DFT results

When Bi₂InGaO₆ (space group No. 187) is calculated with SevenNet-0+D3(BJ) (machine-learned potential), the compression modulus is 143 GPa.
When gold is calculated with EAM (force field), the compression modulus is 167 GPa. In the lab, it shows a bulk modulus of 180 GPa (fcc).
We ran PET-OMat-S (machine-learned potential) on CoNiC₂O₆ (space group No. 148) and found that its compression modulus is 122 GPa.
We ran PET-OMat-S (machine-learned potential) on Zn₃SSeTe (space group No. 156) and found that its compression modulus is 53 GPa.
When SnPbGe₂ (space group No. 115) is calculated with MACE-MPA-0 (machine-learned potential), the compression modulus is 36 GPa.
When Cr3MnGaIn (space group P4mm) is calculated with PET-OMat-S (machine-learned potential), the compression modulus is 131 GPa.
We ran revPBE on L12 Pd₃Pt and found that its compression modulus is 179 GPa.
We ran PBEsol on Ge11Si (space group Cm) and found that its compression modulus is 71 GPa.
When NaAg2 (space group Fd-3m) is calculated with PBEsol, the compression modulus is 58 GPa.
When Au₃Ag₃Sn₂ (space group No. 25) is calculated with PET-OMAD-S (machine-learned potential), the compression modulus is 100 GPa.
We ran PBEsol on LaIn3 (space group Pm-3m) and found that its compression modulus is 60 GPa.
We ran PET-OMAD-S (machine-learned potential) on marcasite iron ditelluride and found that its compression modulus is 103 GPa.